At the DFT-r2SCAN level, Pb3GeO8 (#148) (remark: doubtful: the cell and its end members may not have kept one structure) shows a mixing energy relative to PbO2 and GeO2 in the Pa-3 structure of 9.888 meV/atom.